When TiMo7 (space group Cmmm) is calculated with DFT-HSE06, the computed band gap is 0.00 eV. We ran DFT-HSE06 on cadmium metaniobate (space group C2/m, #12) and found that its mean distance from the Cd site to its 2 nearest neighbours is 2.251 Å. We ran BEEF-vdW on Li2BaO2 (space group P-3m1, #164) and found that its mean electron mass is 0.79 electron masses. We ran DFT-PBEsol on AlB4N5 (space group R3m, #160) (-0.5% biaxial strain in the (0001) plane) and found that its volume is 6.7 Å³ per atom.